Simulation summary

When Sc₆Ru₅Ge [No. 71] is calculated with r²SCAN, the V_zz(Ge) is 2.03 ×10²¹ V/m², the germanium electric field gradient (EFG) asymmetry parameter is 0.40, the Ge quadrupolar coupling magnitude is 9.61 MHz and the highest NQR transition frequency for Ge is 1.58 MHz.

We ran r²SCAN on Li4PaSe4 [C2/m] and found that its number of electrons in occupied 6d states per Pa atom is 2.4, its number of electrons in occupied 5f states per Pa atom is 1.8, its DOS-weighted average of E − E_VBM over occupied Pa 5f states is -1.04 eV, its number of electrons in occupied 4p states per Se atom is 4.9 and its DOS-weighted average of E − E_VBM over occupied Se 4p states is -3.03 eV.

When EuGe₃ [No. 194] is calculated with r²SCAN, the formation energy from the elements is -0.36 eV atom⁻¹.

When Y₈P₃OSe₄ [No. 166] is calculated with r²SCAN, the real part of the dielectric function at 633 nm is -0.80 and the absorptive part ε_2 of the complex permittivity for 633 nm light is 4.0.